[BLYP] CsIO3 (No. 160), (0001)-plane biaxial strain: -0.8%: directionally averaged hole effective mass (harmonic mean) = 1.100 m₀, strain energy per atom = 0.375 meV atom⁻¹, average in-plane stress (σ_xx + σ_yy)/2 (tensile > 0) = -0.333 GPa
[rev-vdW-DF2+U] Zn3Bi2S2Cl8 (No. 12): directionally averaged hole effective mass (harmonic mean) = 1.549 m₀
[TM] AgGaO2 (No. 33), (100)-plane biaxial strain: -0.5% (remark: doubtful): directionally averaged hole effective mass (harmonic mean) = 5.833 m₀
[TASK] Ga2SeTe2 (No. 44), under uniaxial strain of +0.75% in the [100] direction: directionally averaged hole effective mass (harmonic mean) = 0.759 m₀
[PBEsol] Al7P4Sb3 (R3), -2% biaxial strain in the (11-20) plane: directionally averaged hole effective mass (harmonic mean) = 0.318 m₀, strain energy per atom = 8.418 meV atom⁻¹, average in-plane stress (σ_xx + σ_yy)/2 (tensile > 0) = -2.829 GPa
[r2SCAN] BeCuGaSe3 (Cc), -1% biaxial strain in the (001) plane (remark: doubtful): directionally averaged hole effective mass (harmonic mean) = 0.440 m₀
[r²SCAN+D3(BJ)] MgCu2F12 (No. 115): directionally averaged hole effective mass (harmonic mean) = 1.946 m₀
[PBEsol] Li3Ba2SrAsSb2 (No. 38): directionally averaged hole effective mass (harmonic mean) = 0.231 m₀
[mBEEF] zinc-blende CdSe, (110)-plane biaxial strain: +0.8%: directionally averaged hole effective mass (harmonic mean) = 0.288 m₀, strain energy per atom = 0.608 meV atom⁻¹, average in-plane stress (σ_xx + σ_yy)/2 (tensile > 0) = 0.673 GPa [lab value: unstrained CdSe (P63mc): hole mass = 0.6 m_e (density-of-states)]
[rev-vdW-DF2] Ba3SrGe2O6 (No. 164), (10-10)-plane biaxial strain: -1%: directionally averaged hole effective mass (harmonic mean) = 1.011 m₀
[PBEsol+SOC] UBi2O6 (No. 164): directionally averaged hole effective mass (harmonic mean) = 1.431 m₀
[r2SCAN] Ca5MgTe5S (No. 8), (100)-plane biaxial strain: +1.5%: directionally averaged hole effective mass (harmonic mean) = 0.417 m₀, strain energy per atom = 3.147 meV atom⁻¹, average in-plane stress (σ_xx + σ_yy)/2 (tensile > 0) = 1.134 GPa
[r2SCAN] GaAl4N5 (No. 87), uniaxial ε_[100] = -4.5%, ε_⊥ = 0: directionally averaged hole effective mass (harmonic mean) = 0.645 m₀, strain energy per atom = 32.20 meV atom⁻¹, stress along the uniaxial loading direction (positive for tension) = -28.64 GPa
[r²SCAN+D3(BJ)] C9H7P3 (No. 2) (remark: doubtful: the cell isn't fully relaxed): directionally averaged hole effective mass (harmonic mean) = 2.047 m₀
[r2SCAN] SrS (No. 221), at 4.5 gigapascals: directionally averaged hole effective mass (harmonic mean) = 0.421 m₀
[HSE06] Mg3NiO4 (No. 65): directionally averaged hole effective mass (harmonic mean) = 1.841 m₀, VRH shear modulus G = 127.1 GPa, Hill Young's modulus E_H = 307.8 GPa, max. atomic spin moment m_s = 1.735 Bohr magnetons, Poisson's ratio ν_H in the Hill approximation = 0.211, longitudinal sound velocity v_l (polycrystalline) = 8.873 km s⁻¹
[LDA] C20H16Cl4Cu4As4 (No. 2) (remark: doubtful): directionally averaged hole effective mass (harmonic mean) = 6.602 m₀
[TASK] COTe (No. 160): directionally averaged hole effective mass (harmonic mean) = 2.087 m₀
[rev-vdW-DF2] CH4N2Se (No. 129): directionally averaged hole effective mass (harmonic mean) = 1.600 m₀
[PBEsol] Sc2InGaO6 (No. 146), under uniaxial strain of -0.75% in the [11-20] direction (remark: doubtful): directionally averaged hole effective mass (harmonic mean) = 1.900 m₀
[LDA] MgHCl (No. 194), (11-20)-plane biaxial strain: +2.25%: directionally averaged hole effective mass (harmonic mean) = 0.725 m₀
[optB88-vdW] RbKCu4Cl4I2 (No. 6), (100)-plane biaxial strain: +1.5% (remark: doubtful): directionally averaged hole effective mass (harmonic mean) = 3.198 m₀
[PBEsol] Cd3Be3SSe5 (Cm): directionally averaged hole effective mass (harmonic mean) = 0.399 m₀
[PBEsol] SnSi7C8 (No. 160), +2% (0001) biaxial strain, out-of-plane dimension fixed: directionally averaged hole effective mass (harmonic mean) = 0.619 m₀, strain energy per atom = 14.29 meV atom⁻¹, average in-plane stress (σ_xx + σ_yy)/2 (tensile > 0) = 10.04 GPa